DFT results

According to r2SCAN, hexagonal Ba3AlN3 (P63/m, #176) has a magnitude of the Al quadrupole coupling constant of 24.8 MHz, a highest Al NQR frequency of 7.45 MHz, a Vzz at the N nucleus of -1.94 ×10²¹ V/m², an EFG asymmetry parameter η at the N site of 0.17, a magnitude of the N quadrupole coupling constant of 0.957 MHz and a highest N NQR frequency of 0.758 MHz.
According to r2SCAN+U, Sr3Mn2IrO9 (P-3m1) has an atomic volume of 12.0 Å³ per atom.
At the r2SCAN level, monoclinic Ca4PdAg (C2/c, #15) shows a spectral width of the indefinite-permittivity range of 0.00 eV and an interband ε2 averaged over 800–2500 nm of 36.
At the r2SCAN+rVV10 level, monoclinic CdPoI (C2/m, #12) shows a hole effective mass along [010] of 0.17 m0, a hole mass 19° off the bc-plane normal of 1.1 m0 and an effective mass of holes at 19° to the c-axis of 3.6 m0.
At the r2SCAN level, ZrTiRu (P4/nmm) shows an ε′(633 nm) of 5.7 and an absorptive part ε2 of the complex permittivity for 633 nm light of 27.
According to r2SCAN, monoclinic CaIrGe (P21/c, #14) has a Vzz at the Ca nucleus of -1.40 ×10²¹ V/m², an EFG asymmetry parameter η at the Ca site of 0.35, a magnitude of the Ca quadrupole coupling constant of 1.38 MHz, a highest Ca NQR frequency of 0.293 MHz, a Vzz at the Ge nucleus of -9.42 ×10²¹ V/m² and an EFG asymmetry parameter η at the Ge site of 0.85.
According to r2SCAN, monoclinic CaAu7In2Si2 (C2/m, #12) has an absorptive part of the interband relative permittivity at 0.5 eV of 70, an absorptive part of the interband relative permittivity at 0.75 eV of 42, an absorptive part of the interband relative permittivity at 1 eV of 35, an absorptive part of the interband relative permittivity at 1.25 eV of 30, an absorptive part of the interband relative permittivity at 1.5 eV of 29 and an absorptive part of the interband relative permittivity at 2 eV of 18.
At the r2SCAN level, hexagonal YCo6Sn6 (P6/mmm, #191) shows a Drude plasma energy ħΩ_p of 2.34 eV, an RMS Fermi velocity of 2.38 ×10⁵ m/s, a ρ0 × λ of 23.4 ×10⁻¹⁶ Ω m², an ωp,min of 2.32 eV, a ħω_p (max) of 2.39 eV and a product of bulk resistivity and mean free path (ρ0λ) along the optimal axis of 22.4 ×10⁻¹⁶ Ω m².
At the r2SCAN level, Yb2Ni12P7 (P-6) shows an occupied P 3p band center relative to the Fermi level of -5.38 eV.
According to r2SCAN, Y6Al2N (Fm-3m) has a mean Bader effective charge QB of Y of 1.24 e, a mean Bader effective charge QB of Al of -2.31 e and a mean Bader effective charge QB of N of -2.12 e.
At the r2SCAN level, YZrRuIr (P4mm) shows a L* of 73, an a* of 5, a b* value of 6 and a metric chroma C*ab of 8.
At the r2SCAN+U level, monoclinic Ba2AcMoO6 (P21/c, #14) shows an E_hull of 51 meV atom⁻¹, a density of 6.95 g/cm³ and a formation energy per atom including spin-orbit coupling of -2.937 eV atom⁻¹.
At the r2SCAN+rVV10 level, orthorhombic Ag2Te2O5 (Ima2, #46) shows a Bader volume averaged over Ag sites of 18.2 Å³, a Bader volume averaged over Te sites of 15.5 Å³ and a Bader volume averaged over O sites of 13.0 Å³.
At the r2SCAN+rVV10 level, orthorhombic AuInS2 (Pccm, #49) shows a band gap pressure coefficient of -190 meV/GPa, a calculated derivative of the band gap with respect to ln V of 4.63 eV, a calculated derivative of the smallest direct gap with respect to ln V of 3.68 eV and a bulk modulus B of 24.4 GPa.
According to r2SCAN, tetragonal HfNiIrZn (I-4m2, #119) has an absorptive part of the interband relative permittivity at 3 eV of 13 and an absorptive part of the interband relative permittivity at 5 eV of 12.
According to r2SCAN, Ho5S7 (C2/m) has a nearest-neighbour bond length d(Ho–S) of 2.66 angstrom.
According to r2SCAN, rhombohedral CaNiCuZn (R3m, #160) has an absorptive part of the interband relative permittivity at 0.5 eV of 55, an absorptive part of the interband relative permittivity at 0.75 eV of 16, an absorptive part of the interband relative permittivity at 1 eV of 16, an absorptive part of the interband relative permittivity at 1.25 eV of 14, an absorptive part of the interband relative permittivity at 1.5 eV of 12 and an absorptive part of the interband relative permittivity at 2 eV of 11.
According to r2SCAN, FrPdF5 (Imma) has an electron effective mass along a of 0.52 m0, an electron effective mass along [001] of 12 m0 and an electron m* (∥ b) of 28 m0.
At the r2SCAN level, hexagonal EuCuAs (P63/mmc, #194) shows a formation energy from the elements of -0.98 eV atom⁻¹.
According to r2SCAN, monoclinic Zr2Rh4Zn3 (C2/m, #12) has a N_4d(EF) of Zr in states/(eV·Zr atom) of 0.48, a N_4d(EF) of Rh in states/(eV·Rh atom) of 0.41 and a N_3d(EF) of Zn in states/(eV·Zn atom) of 0.007.
At the r2SCAN level, orthorhombic Y12Ni5In (Immm, #71) shows a Drude plasma energy ħΩ_p of 1.59 eV, an RMS Fermi velocity of 1.59 ×10⁵ m/s, a ρ0 × λ of 33.7 ×10⁻¹⁶ Ω m², an ωp,min of 1.51 eV, a ħω_p (max) of 1.71 eV and a product of bulk resistivity and mean free path (ρ0λ) along the optimal axis of 30.3 ×10⁻¹⁶ Ω m².
At the r2SCAN level, Sr3Mg2Ag7 (R-3m) shows a formation energy from the elements of -0.21 eV atom⁻¹.
According to r2SCAN, rhombohedral Li3Pa3ZrSe8 (R-3m, #166) has a nearest-neighbour bond length d(Zr–Se) of 2.76 angstrom, a nearest-neighbour bond length d(Li–Se) of 2.78 angstrom and a nearest-neighbour bond length d(Pa–Se) of 2.89 angstrom.
According to r2SCAN+rVV10, triclinic C28H20Cl6FeN4 (P-1, #2) has a Vzz at the Fe nucleus of 10.8 ×10²¹ V/m² and an EFG asymmetry parameter η at the Fe site of 0.28.